Calculated properties

gaseous VH(OEt)3, name: triethoxohydridovanadium / binary-encounter-Bethe (BEB) theory on Hartree-Fock orbitals with an ωB97M-V threshold (remark: not checked against measurements) / total electron-impact ionization cross section at 8 eV: 0.0211 Å² / total electron-impact ionization cross section at 10 eV: 0.180 Å² / total electron-impact ionization cross section at 12 eV: 0.347 Å² / total electron-impact ionization cross section at 15 eV: 1.87 Å² / total electron-impact ionization cross section at 20 eV: 6.44 Å² / total electron-impact ionization cross section at 30 eV: 14.0 Å²